{"formula": "HfGeO4", "sg": "I41/amd, #141", "case": "Si replacing Ge, site fraction 1/8", "xc": "r2SCAN", "a-axis lattice constant [Å]": 6.660, "c-axis lattice parameter [Å]": 6.223, "average of the 4 shortest interatomic distances from the doping site [Å]": 1.633, "change in average atomic volume [%]": -0.895}